First-principles data

At the r2SCAN level, a neutral Cu-site vacancy (next to 8 Cu and 2 Zn) in triclinic YCu11Zn [P-1] (26-atom simulation cell) shows a density of states within about 0.4 eV of the Fermi level of 0.364 states/eV per atom.
At the MS0 level, a neutral I-on-Pb antisite defect (site 2 of 2) in orthorhombic InPb2I5 [Fmmm] (32-atom simulation cell) shows a calculated gap between filled and empty levels of 0.000 eV.
At the PET-OMat-S (machine-learned potential) level, the (100) surface plane of tetragonal Rb2HgGeSe4 [I-4] (15.5 Å slab) shows a surface energy of 0.1 J/m2.
According to PBEsol, the (100) surface plane of orthorhombic Sr2GdO4 [Pbam] (15.3 Å slab) has a work function of 5.1 eV.
At the PBEsol level, a neutral Fe vacancy in FeCoHfSi2 [I-4m2] (25-atom cell) shows a density of states within about 0.4 eV of the Fermi level of 0.616 states/eV per atom.
At the TM level, Mg substituting for Al (site 2 of 6) in monoclinic GaAl6NP6 [Cm] (site fraction 1/18) (remark: doubtful: it includes the strain energy of another functional's geometry) shows a substitution energy of 1.2 eV.
According to r²SCAN+SOC, the (001) surface of SrCaAg3 [Cmcm] (9.3 Å film) has a density of states within about 0.2 eV of the Fermi level of 0.479 states/eV per atom.
According to r2SCAN, K2C4N4IBr [C2/m] has a shear modulus (Hill average) of 4.09 GPa, a Young's modulus (Hill average) of 11.12 GPa, a Poisson's ratio (Hill average) of 0.358, a longitudinal speed of sound in a polycrystal of 2.888 km/s, a transverse speed of sound in a polycrystal of 1.359 km/s and an elastic Debye temperature of 157.3 K.
At the HSE06 level, a sheet of rhombohedral CaBi2O4 [R-3m] (layer count 2) shows an electron affinity of 1.6 eV.
According to r²SCAN+SOC, tetragonal TiMo2Al2 [P4/mbm] has a density of states within about 0.4 eV of the Fermi level of 0.363 states/eV per atom.
At the r2SCAN level, a neutral monovacancy in face-centered cubic nickel (27-atom simulation cell, with respect to the elemental phases) shows a formation energy of 1.5 eV. Experimentally, Ni (Fm-3m) has a vacancy formation energy of 1.6 eV (monovacancy formation enthalpy, quenching).
At the r2SCAN level, Ag substituting for In in Hf6RuIn2 [P-62m] (1 in 6) shows a substitution energy of 1.2 eV.
At the PET-OMat-S (machine-learned potential) level, monoclinic Co4Ni5Cu [Cm] shows a formation energy of 0.0 eV/atom.
At the r2SCAN level, Mg4Al2Ta2SeN7 [Cm] (close pair) shows an interaction energy of the pair (negative for attraction) of 0.507 eV.
According to PBEsol, trigonal Pt2Ge [P31m] has a density of states within about 0.4 eV of the Fermi level of 0.225 states/eV per atom.
At the HSE03 level, hexagonal ZrWN2 [P-6] shows a calculated band gap of 0.0 eV.